Calculated properties

crystal  space group  case  method  remark  A_iso(⁷⁵As) [MHz]  ⁷⁵As anisotropic hyperfine constant b (A∥ = a + 2b) [MHz]
zinc-blende gallium monoarsenide  F-43m, cubic  As_Ga-O_As complex, charge 0, spin 1/2, about C3v symmetry, nucleus: As with 3 Ga at 2.45 to 2.48 Å and 1 As at 2.49 Å, 2.49 Å from the atom with the most spin, mean of 3 alike  DD-PBE0 on HSE06 geometries  this charge is never the stable one; the cell is far too small for this state; the isotropic part lacks core polarization  111  6.09
wurtzite gallium mononitride  P63mc, hexagonal  As_N-Li_Ga complex, charge -1, spin 1/2, about C3v symmetry, nucleus: As with 3 Ga at 2.30 Å and 1 Li at 2.39 Å, part of the defect and with the most spin  PBEsol on HSE06 geometries  the isotropic part lacks core polarization; in a test radical the isotropic part was over 25% off the all-electron value  562  151